Simulation summary

splitting of surface-bound HCHO into surface-bound HCO and H on the molybdenum (110) surface already carrying 2.3 cyclopentadienyl ligands per square nanometer, surface cell area 1.75 nm² by rev-vdW-DF2 -> d(C–H) at the transition state for the bond being cleaved 1.63 Å, modulus of the imaginary harmonic frequency of the transition structure on a rigid slab 901 1/cm, transition-state net Bader charge of the adsorbate -1.20 e, zero-point energy correction to the forward activation energy -0.13 eV
reaction Ni(CH2CHCH2)(Cp)* → Ni(CH2CCH2)(Cp)* + H* on Si-terminated NiSi2(111) precovered with 5.2 H per nm², surface cell area 1.15 nm² by rev-vdW-DF2 (remark: the saddle is mainly another motion than the bond's breaking) -> d(C–H) at the transition state for the bond being cleaved 2.08 Å, modulus of the imaginary harmonic frequency of the transition structure on a rigid slab 81 1/cm, transition-state net Bader charge of the adsorbate -1.06 e, zero-point energy correction to the forward activation energy -0.15 eV
*CH3CH(CH3)N → *CH3C(CH3)N + *H on NiAl(100) (Al-terminated) by rev-vdW-DF2 -> d(C–H) at the transition state for the bond being cleaved 1.54 Å, modulus of the imaginary harmonic frequency of the transition structure on a rigid slab 671 1/cm, transition-state net Bader charge of the adsorbate -1.67 e, zero-point energy correction to the forward activation energy -0.15 eV
the reaction CH2CHO* → CH2CO* + H* on Pt(111) by rev-vdW-DF2 -> d(C–H) at the transition state for the bond being cleaved 1.46 Å, modulus of the imaginary harmonic frequency of the transition structure on a rigid slab 486 1/cm, transition-state net Bader charge of the adsorbate 0.05 e, zero-point energy correction to the forward activation energy -0.13 eV
dissociation of adsorbed CH3CCH into CH3CC* and H* on Al-terminated ZrAl3(110) (D0₂₃ structure) by rev-vdW-DF2 -> d(C–H) at the transition state for the bond being cleaved 1.58 Å, modulus of the imaginary harmonic frequency of the transition structure on a rigid slab 957 1/cm, transition-state net Bader charge of the adsorbate -2.00 e, zero-point energy correction to the forward activation energy -0.17 eV
splitting of surface-bound CH3CH(CH3)OH into surface-bound CH3CH(CH2)OH and H on the rhodium (111) surface already carrying 1.9 cyclopentadienyl ligands per square nanometer, surface cell area 1.57 nm² by rev-vdW-DF2 -> d(C–H) at the transition state for the bond being cleaved 1.52 Å, modulus of the imaginary harmonic frequency of the transition structure on a rigid slab 959 1/cm, transition-state net Bader charge of the adsorbate -0.08 e, zero-point energy correction to the forward activation energy -0.17 eV
CH3CH* + O* → CH2CH* + OH* step on the (100) surface of Ir by rev-vdW-DF2 -> d(C–H) at the transition state for the bond being cleaved 1.32 Å, H–O distance in the transition state, forming bond 1.31 Å, modulus of the imaginary harmonic frequency of the transition structure on a rigid slab 1162 1/cm, transition-state net Bader charge of the adsorbate -0.62 e, zero-point energy correction to the forward activation energy -0.12 eV
reaction Ru(tmm)* → Ru(CH2C(CH)CH2)* + H* on Al/Ru-terminated RuAl(110), tmm: trimethylenemethane by rev-vdW-DF2 -> d(C–H) at the transition state for the bond being cleaved 1.62 Å, modulus of the imaginary harmonic frequency of the transition structure on a rigid slab 777 1/cm, transition-state net Bader charge of the adsorbate -1.06 e, zero-point energy correction to the forward activation energy -0.13 eV
the reaction CH3CH2I* → CH2CH2I* + H* on Ru(0001) precovered with 1.3 dmpd per nm², 1.59 nm² cell, dmpd: 2,4-dimethylpentadienyl by rev-vdW-DF2 (remark: the saddle is mainly another motion than the bond's breaking; a reactant or product has no intact minimum; further bonds break past the saddle) -> d(C–H) at the transition state for the bond being cleaved 1.16 Å, modulus of the imaginary harmonic frequency of the transition structure on a rigid slab 81 1/cm, transition-state net Bader charge of the adsorbate -0.09 e, zero-point energy correction to the forward activation energy -0.07 eV
reaction Ni(acac)2* → Ni(CH3C(O)CHC(CH2)O)(acac)* + H* on Ni/Si-terminated NiSi(111) precovered with 3.9 I per nm², 1.54 nm² cell, acac: acetylacetonate by rev-vdW-DF2 -> d(C–H) at the transition state for the bond being cleaved 1.79 Å, modulus of the imaginary harmonic frequency of the transition structure on a rigid slab 380 1/cm, transition-state net Bader charge of the adsorbate -2.59 e, zero-point energy correction to the forward activation energy -0.18 eV
the reaction cyclo[CH2CH2CH2CH2CH2CH]* → cyclo[CH2CH2CH2CH2CHCH]* + H* on Mo/Si-terminated tetragonal MoSi2(110) by rev-vdW-DF2 (remark: the barrier may be too low, as DFT didn't follow the whole path) -> d(C–H) at the transition state for the bond being cleaved 1.66 Å, modulus of the imaginary harmonic frequency of the transition structure on a rigid slab 422 1/cm, transition-state net Bader charge of the adsorbate -0.45 e, zero-point energy correction to the forward activation energy -0.12 eV
*CH3OH → *CH2OH + *H on Ni2Al3(10-11) (Al-terminated) by rev-vdW-DF2 -> d(C–H) at the transition state for the bond being cleaved 1.51 Å, modulus of the imaginary harmonic frequency of the transition structure on a rigid slab 1308 1/cm, transition-state net Bader charge of the adsorbate -0.95 e, zero-point energy correction to the forward activation energy -0.20 eV
the reaction C2H5* → C2H4* + H* on Al/Cu-terminated η2-CuAl(001) (axes b < c < a) by rev-vdW-DF2 -> d(C–H) at the transition state for the bond being cleaved 1.64 Å, modulus of the imaginary harmonic frequency of the transition structure on a rigid slab 1099 1/cm, transition-state net Bader charge of the adsorbate -1.23 e, zero-point energy correction to the forward activation energy -0.17 eV
cyclo[CH(CH3)CH2CH2CH2CH2](ads) → cyclo[C(CH3)CH2CH2CH2CH2](ads) + H(ads) on Si-terminated HfSi(210) (axis convention b < c < a) by rev-vdW-DF2 -> d(C–H) at the transition state for the bond being cleaved 1.75 Å, modulus of the imaginary harmonic frequency of the transition structure on a rigid slab 869 1/cm, transition-state net Bader charge of the adsorbate -0.59 e, zero-point energy correction to the forward activation energy -0.17 eV
CH3CCH* dissociating to CH3CC* + H* on Al/Cu-terminated θ-CuAl2(101) by rev-vdW-DF2 -> d(C–H) at the transition state for the bond being cleaved 1.82 Å, modulus of the imaginary harmonic frequency of the transition structure on a rigid slab 691 1/cm, transition-state net Bader charge of the adsorbate -1.77 e, zero-point energy correction to the forward activation energy -0.19 eV
reaction Ti(N(CH3)2)3(Cp)* → Ti(cyclo[CCHCHCHCH])(N(CH3)2)3* + H* on Si-terminated C54-TiSi2(111) precovered with 7.7 CH3 per nm², surface cell area 1.82 nm² by rev-vdW-DF2 (remark: the barrier may be too high, as the path starts above the reactants' lowest state; the surface itself rearranges; the layer rearranges into a higher form than its reference, and a lower one may exist) -> d(C–H) at the transition state for the bond being cleaved 1.65 Å, modulus of the imaginary harmonic frequency of the transition structure on a rigid slab 814 1/cm, transition-state net Bader charge of the adsorbate -0.78 e, zero-point energy correction to the forward activation energy -0.11 eV